Simulation summary

1. monoclinic TlVO₂(SO₄)·3H₂O (space group #4): r2SCAN meta-GGA ratio of bulk modulus to shear modulus 2.02, longitudinal elastic wave velocity (vl) 4.03 km s⁻¹, transverse elastic wave velocity vt 2.20 km s⁻¹, average sound speed v_avg 2.46 km s⁻¹, TD 331 K, minimum lattice thermal conductivity 0.96 W m-1 K-1
2. monoclinic Y₂LaCaSe₄ (space group #10): r2SCAN+rVV10 5d orbital population per La atom (occupied states) 2.3, 4f orbital population per La atom (occupied states) 0.2, La 4f-band center vs. EF (occupied states) -2.44 eV, 4d orbital population per Y atom (occupied states) 2.1, 4p orbital population per Se atom (occupied states) 4.7, Se 4p-band center vs. EF (occupied states) -4.89 eV
3. Fr3RbS2 (space group P-4m2): r2SCAN+rVV10 Bader partial charge averaged over Fr sites 0.74 e, Bader partial charge averaged over Rb sites 0.79 e, Bader partial charge averaged over S sites -1.50 e
4. monoclinic PtCa₃Si₃ (space group #12): r2SCAN meta-GGA R at λ = 450 nm 43 %, R at λ = 550 nm 39 %, R at λ = 633 nm 38 %, R at λ = 650 nm 36 %
5. tetragonal In₄Au₃Ba₂Sb (space group #115): r2SCAN meta-GGA Bader partial charge averaged over Ba sites 1.31 e, Bader partial charge averaged over Au sites -1.10 e, Bader partial charge averaged over In sites 0.31 e, Bader partial charge averaged over Sb sites -0.58 e
6. monoclinic Y₄PTeSe₂ (space group #10): r2SCAN+rVV10 real part ε1 of the complex permittivity for 633 nm light -1.8, imaginary dielectric function ε2(633 nm) 4.6
7. orthorhombic CdNa₂Cl₄ (space group #55): r2SCAN meta-GGA shear modulus μ 12.3 GPa, modulus of elasticity 32.2 GPa, Poisson's coefficient ν 0.31, mass density 3.02 g/cm^3, inverse volume compressibility 28.6 GPa, universal anisotropy 0.30
8. monoclinic ScRbGeSe₃ (space group #11): r2SCAN+rVV10 electron band mass 0.43 m₀
9. V6RuGe (space group Pm-3): r2SCAN meta-GGA plasma energy 3.09 eV, RMS Fermi velocity 2.51 ×10⁵ m/s, ρ0 × λ 14.6 ×10⁻¹⁶ Ω m²
10. tetragonal Ni₉FeSi₂ (space group #123): r2SCAN meta-GGA electronic DOS at the Fermi energy 0.46 per eV per atom
11. orthorhombic AuAgF₇ (space group #62): r2SCAN shifted to the HSE06 gap E_onset (direct absorption, α = 1/μm) 2.76 eV, calculated absorption threshold measured from the band-gap energy 0.06 eV, E_onset (direct absorption, α = 10/μm) 2.76 eV, α at 589 nm (direct transitions only) 0.00 per μm, maximum theoretical PV efficiency for a 0.5-micrometer-thick absorber (direct absorption only) 7.4 %
12. rhombohedral InZn₄As₃ (space group #166): r2SCAN meta-GGA mean Bader basin volume V_Bader of Zn 15.5 Å3, mean Bader basin volume V_Bader of In 27.4 Å3, mean Bader basin volume V_Bader of As 26.9 Å3
13. Ba2PdSn2 (space group C2/m): r2SCAN meta-GGA R at λ = 450 nm 45 %, R at λ = 550 nm 43 %, R at λ = 633 nm 47 %, R at λ = 650 nm 47 %
14. Cu2Sb2Se5 (space group C2/m): r2SCAN+rVV10 (remark: metallic, and in good metals electrons carry most of the heat) ratio of bulk modulus to shear modulus 2.96, longitudinal elastic wave velocity (vl) 2.92 km s⁻¹, transverse elastic wave velocity vt 1.41 km s⁻¹, average sound speed v_avg 1.58 km s⁻¹, TD 162 K, minimum lattice thermal conductivity 0.38 W m-1 K-1
15. cubic perovskite MgAgF₃: r2SCAN shifted to the HSE06 gap refractive index in the long-wavelength limit 1.57, optical dielectric constant 2.46, optical constant n at 589 nm 1.58, Abbe no. 61, E_onset (direct absorption, α = 1/μm) 5.19 eV, calculated absorption threshold measured from the band-gap energy 0.95 eV
16. monoclinic NpBa₂F₈ (space group #12): r2SCAN+U calculated Eg^dir 2.40 eV, calculated band gap with SOC 2.32 eV
17. orthorhombic Pu₂Na₃F₈ (space group #65): r2SCAN+U degree of spin polarization of the current 100 %
18. La6Sb2Te3S (space group C2/m): r2SCAN+rVV10 heat of formation -1.84 eV per atom
19. monoclinic NpAgNaS₃ (space group #11): r2SCAN meta-GGA electron density-of-states effective mass 13 m₀, effective DOS Nc (T = 300 K) 1.2e+21 cm^-3, energy of the next same-spin conduction band above the lowest conduction band 0.00 eV, hole eff. mass 3.0 m₀, valence-band density-of-states effective mass 6.6 m₀, effective valence band density of states (300 K) 4.3e+20 cm^-3
20. Mg8ZnAl2 (space group Immm): r2SCAN meta-GGA (remark: metallic, and in good metals electrons carry most of the heat) ratio of bulk modulus to shear modulus 2.19, longitudinal elastic wave velocity (vl) 5.74 km s⁻¹, transverse elastic wave velocity vt 3.06 km s⁻¹, average sound speed v_avg 3.42 km s⁻¹, TD 371 K, minimum lattice thermal conductivity 0.88 W m-1 K-1
21. cubic In (space group #213): r2SCAN meta-GGA Fermi-level DOS projected onto In 5s orbitals (per eV per In atom) 0.12, Fermi-level DOS projected onto In 5p orbitals (per eV per In atom) 0.27
22. ZrTiO4 (space group P21212): r2SCAN meta-GGA mean Bader basin volume V_Bader of Zr 10.0 Å3, mean Bader basin volume V_Bader of Ti 7.1 Å3, mean Bader basin volume V_Bader of O 12.8 Å3
23. Li3NbO4 (space group C2/m): r2SCAN meta-GGA mh* at 24° from [101] 1.4 m₀, b-axis hole effective mass 1.5 m₀, mh* at 12° from [101̄] 8.0 m₀
24. KNaMg2Sb2 (space group P4mm): r2SCAN with spin–orbit coupling energy separation of the spin-split valence bands 0.00 meV, CB spin splitting 4 meV, CB spin-splitting coefficient α 0.15 eV Å